Formula	Case	Functional	Remark	¹⁷O quadrupole coupling constant (C_Q) [MHz]	Quadrupolar asymmetry parameter η_Q
amorphous InGaZnO4 of low density (5.53 g/cm³)	O atom (bonded to 2 Ga and 1 Zn; 2.48 Å from the defect) at an O vacancy holding one H (charge +1; as H on metal; the missing O was bonded to 3 Ga and 1 Zn; nearest metals Ga at 2.1 Å, Zn at 2.2 Å, Ga at 2.4 Å, Ga at 2.5 Å and Ga at 3.1 Å)	r2SCAN meta-GGA	such values missed their lab check; a learned potential made the glass; the structure isn't a minimum in HSE06	5.45	0.56